formula & space group & functional & magnitude of the Bi quadrupole coupling constant [MHz] & highest nuclear quadrupole resonance frequency of bismuth [MHz] \\
\hline
LaMgSnBi & Pmmm & r²SCAN+rVV10 & 571 & 92.5 \\